With r²SCAN+rVV10, we obtain for a free-standing (110) film of 8 cation layers cut from polar orthorhombic (Pca21) Hf0.5Zr0.5O2 (polar axis c, Hf and Zr in alternate planes, with 3 × (O replaced by NH) on each face per 37 Å² cell) (remark: not checked against measurements; sensitive to the arrangement of H; the k-mesh can miss a band edge) an electron affinity (from the bulk band edge, mean of both faces) of 1.58 eV. Calculations on a free-standing (010) film of 6 cation layers cut from polar orthorhombic (Pca21) ZrO2 (polar axis c, with 2 H2O taken up on each face per 27 Å² cell) with HSE06 on r²SCAN+rVV10 geometries (remark: not checked against measurements; sensitive to the arrangement of H; the k-mesh can miss a band edge) yield an electron affinity (from the bulk band edge, mean of both faces) of 2.49 eV.